According to HSE06 hybrid DFT, Nb1 Si1 Y1(100) surface (space group I4/mmm) (7.9 Å film) has a workfunction of 3.49 eV.
At the DFT (PBEsol) level, the (110) surface of MgRhSb (space group F-43m) (10.9 Å film) shows a workfunction of 4.23 eV.
According to HSE06 hybrid DFT, In7 Mg2(0001) surface (space group P-31m) (21.9 Å film) (remark: doubtful: the k-mesh, or the interpolation on it, may be too coarse) has a workfunction of 4.00 eV.
According to HISS+SOC, a sheet of TaMoS4 (space group Pmma) (1 layer) has a workfunction of 6.32 eV.
At the MS-PBEl level, Ag1 Ba2 Sr1(010) surface (space group Pnma) (16.6 Å film) shows a workfunction of 2.19 eV.
At the rev-vdW-DF2 level, Ir1 La2 Pd1(110) surface (space group Fm-3m) (10.1 Å film) shows a workfunction of 2.91 eV.
At the r2SCAN meta-GGA level, I1 P1 Sr1 Zr1(11-20) surface (space group R3m) (6.1 Å film) shows a workfunction of 2.36 eV.
At the r2SCAN meta-GGA level, Ag3 Mg3 Zn2(100) surface (space group Immm) (8.3 Å film) shows a workfunction of 3.67 eV.
According to DFT (PBEsol), Ag1 Al3(010) surface (space group Pmmn) (4.0 Å film) has a workfunction of 4.49 eV.
According to DFT (PBEsol), Er1 Ga1(100) surface (space group Cmcm) (4.3 Å film) has a workfunction of 2.62 eV.
At the r2SCAN+SOC level, Ga1 Ir1 La1 Y1(010) surface (space group Amm2) (8.3 Å film) shows a workfunction of 2.77 eV.
At the HSE06 hybrid DFT level, Ag1 Au1 Pt2 Sc4(11-20) surface (space group R-3m) (4.7 Å film) shows a workfunction of 3.48 eV.